{"formula": "Cu atom replacing Si at the coincident-lattice interface between orthorhombic Pnma NiSi(010) and TaN(0001) of WC structure type with Ta termination", "case": "substituting on the most compressed Si site, one solute atom per 1.42 nm², matched at 5:19 surface cells, rotated by 7.4°, TaN strained by 3.5% and -3%", "xc": "r2SCAN", "remark": "not checked against measurements; an idealized interface, with no sites tried inside the TaN", "solute segregation energy, referenced to a substitutional site in bulk NiSi (negative values favour segregation) [eV]": 0.84}